Calculated properties

Pt2Al3 intermetallic (P-3m1) was studied in WC, where its DOS near E_F (about ±0.4 eV) equals 0.190 states/eV per atom.
Within HSE06, a Ru_Ir center in TiTaIr2Co4 intermetallic (P4mm) (substitution level 1/8) is found to have a DOS near E_F (about ±0.4 eV) of 0.340 states/eV per atom.
A neutral Ba_i center in BaSrPt8B2 (barium strontium platinum boride) (P6/mmm) (36-atom supercell) was studied in r2SCAN+D3(BJ) (remark: doubtful: a label or description may not fit the structure that was computed), where its DOS near E_F (about ±0.4 eV) equals 0.415 states/eV per atom.
A Pd_Au center in NaAuGe (sodium gold germanide) (Imm2) (substitution level 1/8) was studied in r²SCAN, where its DOS near E_F (about ±0.4 eV) equals 0.305 states/eV per atom.